DFT results

r2SCAN+SOC gives an Ag_{Rh} center in monoclinic Bi2RhY (C2/m) (substituted fraction x = 1/8) (remark: doubtful: it includes the strain energy of another functional's geometry) a substitution energy of 0.60 eV.
DFT-PBEsol gives a Ge_{C} center (next to 6 Hf) in rhombohedral WNb2Hf2C5 (R3m) (substituted fraction x = 1/20) a substitution energy of 3.95 eV.
PET-OMat-S (machine-learned potential) predicts that a Cd_{B} center in tetragonal NaBTiO4 (I-4) (substituted fraction x = 1/5) has a substitution energy of 5.22 eV.
BEEF-vdW predicts that Au substituting for Ni in NiAgCu2Al6 (P3m1) (1 in 4) (remark: doubtful: it includes the strain energy of another functional's geometry) has a substitution energy of 1.24 eV.
DFT-r2SCAN predicts that a Ru_{Ti} center in tetragonal TiS2 (titanium(IV) sulfide) (I41/amd) (substituted fraction x = 1/8) has a substitution energy of 3.77 eV.
r2SCAN+rVV10 gives a Te_{S} center (site 2 of 2) in monoclinic ordered CuBS1.5Se0.5 (C2) (substituted fraction x = 1/12) a substitution energy of 1.85 eV.
DFT-PBEsol predicts that a B_{C} center (next to 5 Hf and 1 Zr) in tetragonal ordered Hf1.5Zr0.5CN (P4mm) (substituted fraction x = 1/8) has a substitution energy of 1.00 eV.
DFT-PBEsol gives a Pb_{In} center in monoclinic In2Pd7Ba3 (C2/m) (substituted fraction x = 1/6) a substitution energy of 0.63 eV.
DFT-PBEsol gives a Ge_{Si} center in tetragonal Rh5Sc2B2Si (P4/mbm) (substituted fraction x = 1/4) a substitution energy of 0.55 eV.
MACE-MPA-0 (machine-learned potential) gives a Pb_{Sb} center (site 3 of 3) in orthorhombic Ni3La4Sb8 (Fmm2) (substituted fraction x = 1/16) a substitution energy of 1.05 eV.
DFT-PBEsol predicts that As substituting for Ge (site 1 of 3) in Sr2PdNi3Ge4 (C222) (1 in 12) has a substitution energy of -0.32 eV.
DFT-HSE06 predicts that Sb substituting for Ir in Ba2Ir3O9 (I23) (1 in 6) has a substitution energy of -3.09 eV.
PET-OMAD-S (machine-learned potential) gives a Pb_{Sb} center in orthorhombic Cu2Pd5Sb (Fmmm) (substituted fraction x = 1/4) a substitution energy of 0.91 eV.
PET-MAD-S 1.6 (machine-learned potential) gives a Pb_{In} center in monoclinic InPt3 (C2/m) (substituted fraction x = 1/8) a substitution energy of 1.26 eV.
DFT-r2SCAN gives a Fe_{Cu} center (4-fold site) in cubic Cu7SrO12 (Im-3) (substituted fraction x = 1/14) a substitution energy of -2.56 eV.
rVV10 predicts that W substituting for Se (site 1 of 2) in gamma-GaSe (R3m) (1 in 14) has a substitution energy of 5.74 eV.